compound, case, functional, remark, result
reaction N2H4* → 2 NH2* on Ir(111) precovered with 1.9 (MeCp) per nm², 1.61 nm² surface supercell, RPBE//rev-vdW-DF2, -, "ETS − EIS, with the adsorbed reactant as initial state 0.48 eV; Ea of the reverse step, with the products adsorbed apart as the reference 1.30 eV"
surface reaction CH₂C(C)O_ads → CHC(C)O_ads + H_ads on single-crystal Mo(321), -, r2SCAN+rVV10//rev-vdW-DF2, the same calculation in rev-vdW-DF2 missed its lab check, "ETS − EIS, with the adsorbed reactant as initial state 0.50 eV"
COOH(ads) → CO(ads) + OH(ads) on mixed-terminated (Al/Ni) NiAl(110), -, RPBE//rev-vdW-DF2, -, "ETS − EIS, with the adsorbed reactant as initial state 0.55 eV"
reaction Ru(acac)2* → Ru(CH3C(O)CC(CH3)O)(acac)* + H* on Ru/Si-terminated CsCl-type RuSi(110), acac: acetylacetonate, rev-vdW-DF2, this method missed its lab check, "ETS − EIS, with the adsorbed reactant as initial state 2.02 eV"
the reaction SiCl3N(CH3)2* → N(CH3)2* + SiCl3* on Si-terminated C49-TiSi2(021) (axes a < c < b), -, r2SCAN+rVV10//rev-vdW-DF2, "the same calculation in rev-vdW-DF2 missed its lab check; only an estimate, as no saddle converged", "ETS − EIS, with the adsorbed reactant as initial state 1.79 eV; TS energy vs. gas-phase reactant 1.10 eV"
Ta(NH)F₂*-to-Ta(HF)NF* step on an ε-TaN(101̄1) slab terminated by N atoms, -, r2SCAN+rVV10//rev-vdW-DF2, the same calculation in rev-vdW-DF2 missed its lab check, "ETS − EIS, with the adsorbed reactant as initial state 2.28 eV"
ring-opening step cyclo[CCH(O)CHCHCH]* -> CCHCHCHCHO* on the Rh(211) surface, -, optB88-vdW//rev-vdW-DF2, the same calculation in rev-vdW-DF2 missed its lab check, "ETS − EIS, with the adsorbed reactant as initial state 0.84 eV"
the reaction Ti(HI)(NH)* → Ti(NH)* + HI* on N/Ti-terminated TiN(100), -, optB88-vdW//rev-vdW-DF2, the same calculation in rev-vdW-DF2 missed its lab check; the top lies below the separated reactants or products, "ETS − EIS, with the adsorbed reactant as initial state 0.42 eV"
the reaction CCC* → C2* + C* on Ni/Si-terminated NiSi(111), -, optB88-vdW//rev-vdW-DF2, the same calculation in rev-vdW-DF2 missed its lab check; a much lower path may exist, "ETS − EIS, with the adsorbed reactant as initial state 2.07 eV"
reaction Al(hfac)(CH3)2* → Al(hfac)(CH3)* + CH3* on Ru(0001), hfac: hexafluoroacetylacetonate, RPBE//rev-vdW-DF2, "the reactant is unbound in this method, so this means little", "ETS − EIS, with the adsorbed reactant as initial state 0.10 eV"
the reaction CH2NC(CH3)NCH* → CHNC(CH3)NCH* + H* on Al/Co-terminated CoAl(110), -, r2SCAN+rVV10//rev-vdW-DF2, the same calculation in rev-vdW-DF2 missed its lab check; the slab's lower magnetic state isn't used, "ETS − EIS, with the adsorbed reactant as initial state 0.22 eV"
TaBr₃(a) → TaBr₂(a) + Br(a) on the Si-terminated (101̄2) face of TaSi₂, -, rev-vdW-DF2, this method missed its lab check; the surface itself rearranges, "ETS − EIS, with the adsorbed reactant as initial state 0.27 eV"
"surface reaction CH₃CHCH_ads → CH₂CHCH_ads + H_ads on IrAl(110), Al/Ir termination", -, RPBE//rev-vdW-DF2, -, "ETS − EIS, with the adsorbed reactant as initial state 1.06 eV"
"elementary step cyclo[C(CH₂CH₃)(SiI₂)CHCHCHCH]* → C5H4Et* + SiI₂* on IrSi(011) (Si termination, cell axes b < a < c)", -, r2SCAN+rVV10//rev-vdW-DF2, "the same calculation in rev-vdW-DF2 missed its lab check; a lower path, on which other bonds change too, may exist", "ETS − EIS, with the adsorbed reactant as initial state 1.15 eV"
CHNH(ads) → CH(ads) + NH(ads) on mixed-terminated (Co/Si) CoSi(100), -, r2SCAN+rVV10//rev-vdW-DF2, the same calculation in rev-vdW-DF2 missed its lab check; the energy of spin polarization is rev-vdW-DF2's; the slab's lower magnetic state isn't used, "ETS − EIS, with the adsorbed reactant as initial state 1.27 eV"
"cleavage of chlorine from surface-bound WCl₃, with WCl₂ and Cl both staying adsorbed, on tetragonal WSi₂(112) terminated by silicon", -, r2SCAN+rVV10//rev-vdW-DF2, the same calculation in rev-vdW-DF2 missed its lab check, "ETS − EIS, with the adsorbed reactant as initial state 0.02 eV"
surface reaction CH₃N* → CH₃* + N* on the Ni-terminated δ-Ni₂Si(100) surface (axes b < a < c), -, optB88-vdW//rev-vdW-DF2, the same calculation in rev-vdW-DF2 missed its lab check, "ETS − EIS, with the adsorbed reactant as initial state 1.48 eV"
reaction ScCp2Cl* → Sc(cyclo[CCHCHCHCH])CpCl* + H* on Al/Sc-terminated Al3Sc(111), -, r2SCAN+rVV10//rev-vdW-DF2, the same calculation in rev-vdW-DF2 missed its lab check, "ETS − EIS, with the adsorbed reactant as initial state 0.58 eV; TS energy vs. gas-phase reactant -0.83 eV"
"cleavage of hydrogen from surface-bound N(CH₃)₂, with CH₃NCH₂ and H both staying adsorbed, on tetragonal MoSi₂(112) terminated by silicon", -, rev-vdW-DF2, this method missed its lab check, "ETS − EIS, with the adsorbed reactant as initial state 1.15 eV"
the reaction Mo(NH3)(OH)* → MoO(NH3)* + H* on Mo/N-terminated β-Mo2N(001), -, r2SCAN+rVV10//rev-vdW-DF2, the same calculation in rev-vdW-DF2 missed its lab check, "ETS − EIS, with the adsorbed reactant as initial state 0.95 eV"
the reaction CH2CCH2* → CH2CCH* + H* on Si-terminated NiSi2(111), -, r2SCAN+rVV10//rev-vdW-DF2, the same calculation in rev-vdW-DF2 missed its lab check, "ETS − EIS, with the adsorbed reactant as initial state 1.73 eV; TS energy vs. gas-phase reactant -0.59 eV"
reaction Ru(acac)2(CO)2* → Ru(acac)2(CO)* + CO* on Al-terminated RuAl(100) precovered with 1.9 acac per nm², "1.61 nm² cell, acac: acetylacetonate", RPBE//rev-vdW-DF2, "the barrier may be too high, as the path starts above the reactants' lowest state; the saddle has no imaginary mode on a rigid slab; the reactant is unbound in this method, so this means little", "ETS − EIS, with the adsorbed reactant as initial state 1.22 eV"
surface reaction CH₃OH_ads → CH₂OH_ads + H_ads on single-crystal Pt(111), -, optB88-vdW//rev-vdW-DF2, the same calculation in rev-vdW-DF2 missed its lab check, "ETS − EIS, with the adsorbed reactant as initial state 0.73 eV; TS energy vs. gas-phase reactant 0.13 eV"
the reaction CH3C(O)CHC(CH2)O* → CH2C(O)CHC(CH2)O* + H* on Co(0001), -, RPBE//rev-vdW-DF2, -, "ETS − EIS, with the adsorbed reactant as initial state 0.90 eV"